1. the reaction CH3CH2C(O)CHCHCHCHCH* + O* → CH3CH2C(O)CHCHCCHCH* + OH* on Mo(110): r2SCAN+rVV10//rev-vdW-DF2 (remark: the same calculation in rev-vdW-DF2 missed its lab check) activation energy Ea (reference: reactants adsorbed separately) 1.50 eV
2. reaction CH3C(CH)C(CH3)CHO* + O* → CH3C(C)C(CH3)CHO* + OH* on the Ru(10-15) surface: optB88-vdW//rev-vdW-DF2 (remark: the same calculation in rev-vdW-DF2 missed its lab check) activation energy Ea (reference: reactants adsorbed separately) 1.20 eV